DFT results

When LiNaClBr [No. 25] is calculated with WC (remark: doubtful: it includes the strain energy of another functional's geometry), the energy of mixing from Li2ClBr and Na2ClBr in the P-4m2 structure is 10.26 meV/atom.